DFT results

* Mn6Si2B (P-62m), no spin: DFT-r2SCAN volume per atom 10.1 Å³/atom